With MACE-MPA-0 (machine-learned potential), we obtain for tetragonal magnesium cadmium zinc selenide Mg2CdZnSe4 in I-42m a lowest optical-branch frequency at the BZ center (negative for an imaginary mode) of 56.47 cm-1.
With PBEsol, we obtain for Ta2NbVN4 in P-6m2 a lowest optical-branch frequency at the BZ center (negative for an imaginary mode) of 105.7 cm-1.
With PET-OMAD-S (machine-learned potential), we obtain for ScZrPtPd in F-43m a lowest optical-branch frequency at the BZ center (negative for an imaginary mode) of 29.64 cm-1.
With PBEsol, we obtain for orthorhombic Ag2CuZn3 intermetallic in Cmmm a lowest optical-branch frequency at the BZ center (negative for an imaginary mode) of 44.54 cm-1.
Calculations on cubic TiRuIrAl intermetallic in F-43m with MACE-MPA-0 (machine-learned potential) yield a lowest optical-branch frequency at the BZ center (negative for an imaginary mode) of 192.2 cm-1.
With MACE-MPA-0 (machine-learned potential), we obtain for tetragonal Mg4ScZn5 intermetallic in P4/mmm a lowest optical-branch frequency at the BZ center (negative for an imaginary mode) of 55.69 cm-1.
Calculations on rhombohedral barium strontium rhodium germanide BaSrRhGe in R3m with PET-MAD-S 1.6 (machine-learned potential) yield a lowest optical-branch frequency at the BZ center (negative for an imaginary mode) of 62.35 cm-1.
With PBEsol, we obtain for tetragonal hafnium iron silicide Hf4FeSi in P4/mcc a lowest optical-branch frequency at the BZ center (negative for an imaginary mode) of 63.70 cm-1.